Rb2Ho2HfS6 in C2/m was studied in r2SCAN+rVV10 (remark: 4f levels left out), where its energy above the convex hull equals 0.0 meV atom⁻¹ and its theoretical density equals 4.78 g cm⁻³.
Hg3ZrSe2Cl6 in P-3m1 was studied in r2SCAN+rVV10, where its occupied Cl 3p band centre relative to the VBM equals -1.66 eV.